We ran r²SCAN+rVV10 on Hg8Cd15PtSe16S8 in P1 (no spin) and found that its cell volume per atom is 26.9 Å3/atom.
When tetragonal AcIr2Ga2 intermetallic in #129 is calculated with r²SCAN, the cell volume per atom is 19.7 Å3/atom.